DFT results

tantalum niobium silicide TaNb4Si3 [C2/c], Ge-for-Si substitution (Ge_Si) (next to 8 Nb and 2 Si), 1 out of 12 by r2SCAN -> density of states within about 0.4 eV of the Fermi level 0.512 states/eV per atom
ordered Mg0.5Zn0.5La [P4/mmm] by mBEEF (remark: doubtful: it includes the strain energy of another functional's geometry) -> formation energy -0.23 eV/atom
chromium manganese selenide CrMnSe4, neutral Mn antisite on the Cr site (Mn_Cr) in a sheet, 36 atoms/cell by PBEsol+DMFT -> largest lasting moment of a d shell in the paramagnet 3.080 μB, largest instantaneous moment of a d shell 3.324 μB
Lu-Rh-Sn compound LuRhSn [P31m], Cu-for-Rh substitution (Cu_Rh) (next to 6 Lu and 3 Sn), 1 out of 9 by HSE06 (remark: doubtful: it includes the strain energy of another functional's geometry) -> substitution energy 1.05 eV
cesium palladium selenide Cs2PdSe2 [Immm] by r2SCAN -> shear modulus (Hill average) 10.61 GPa, Young's modulus (Hill average) 28.30 GPa, Poisson's ratio (Hill average) 0.334, longitudinal speed of sound in a polycrystal 2.811 km/s, transverse speed of sound in a polycrystal 1.403 km/s, elastic Debye temperature 146.6 K
D022 Al3Ti, vanadium-for-Al substitution (site 2 of 2), 1 out of 27 by r²SCAN+SOC -> density of states within about 0.4 eV of the Fermi level 0.479 states/eV per atom
ZrMoO4 [I41/amd], (110) surface, 3.5 Å film by PBEsol+SOC -> calculated band gap 0.00 eV
Cd6ZnTe7 [R3m], neutral Te vacancy (site 7 of 7), 42-atom cell by r2SCAN -> calculated widest gap near the Fermi level 1.158 eV, calculated gap between filled and empty levels 1.158 eV